Calculated properties

compound  system  method  remark  stable charge state throughout the Ge band gap [e]
O interstitial close to the Ge(001)/Al2O3 interface  0.1 Å into the amorphous Al2O3 from interface 2, the lower (001) face of Ge against Al2O3, bonded to 1 Al + 2 Ge at charge 0, bonded to 2 Ge at charge -2  HSE06  one site in one model; shallow levels aren't counted; the defect moves or rebonds away from this site  0.00